mBEEF predicts that a two-dimensional crystal of Sn2Se3Te in Pm, #6 (layer count 1) (remark: doubtful) has an electron affinity χ of 5.59 eV.

TASK predicts that the (100) face of orthorhombic zinc tin nitride in Pna2_1, #33 (film thickness 8.8 Å) has an electron affinity χ of 4.44 eV.

HSE06 predicts that the (001) surface of pyrite-type PbO2 in Pa-3 (8.1 Å film) has an electron affinity χ of 7.10 eV.

PBEsol predicts that the (010) face of LiVF6 in C2/m, #12 (film thickness 10.8 Å) has an electron affinity χ of 6.81 eV.

optB86b-vdW predicts that a two-dimensional crystal of RhPCl2 in P3m1, #156 (layer count 1) (remark: doubtful) has an electron affinity χ of 5.02 eV.

r2SCAN+SOC gives the (11-20) face of CaPb2Te3 in P-3m1, #164 (film thickness 11.3 Å) an electron affinity χ of 4.11 eV.

PBEsol predicts that the (10-10) face of hexagonal lithium iodate (film thickness 14.0 Å) has an electron affinity χ of 2.91 eV.

HISS gives the (100) surface of Li2ZnSiS4 in I-4 (5.5 Å film) an electron affinity χ of 2.57 eV.

r2SCAN+D3(BJ) predicts that a two-dimensional crystal of Hf2SnS6 in P-31m, #162 (2L) has an electron affinity χ of 5.81 eV.

HSE06 gives the (110) face of RbTlS in C2/m, #12 (film thickness 4.2 Å) an electron affinity χ of 1.88 eV.

HSE06 predicts that the (100) face of LiAgSO4 in I-4, #82 (film thickness 5.1 Å) has an electron affinity χ of 3.09 eV.

When CdF2 (fluorite, Fm-3m) is measured, the electron affinity is 4 eV (single crystal, photoemission yield). r²SCAN predicts that the (110) face of cadmium difluoride (CdF2) in P4_2/mnm, #136 (film thickness 14.5 Å) has an electron affinity χ of 5.30 eV.

BLYP gives a (11-20)-cut slab of Sr2BiI (around 10 Å in thickness, indices relative to the ordered structure's axes, outermost Bi exchanged for P) an electron affinity χ of 1.16 eV.

PBEsol predicts that the (11-20) surface of CuBiS2 in R-3m (4.2 Å film) has an electron affinity χ of 3.24 eV.

HSE06 gives the (010) face of In2B2PAs3 in Cm, #8 (film thickness 7.5 Å) an electron affinity χ of 3.82 eV.

GAM predicts that the (100) face of Hg3ZnSe4 in I-42m, #121 (film thickness 12.0 Å) has an electron affinity χ of 5.22 eV.